Simulation summary

compound, theory, cell volume per atom [Å3/atom]
ilmenite zinc tin trioxide, PBE, 12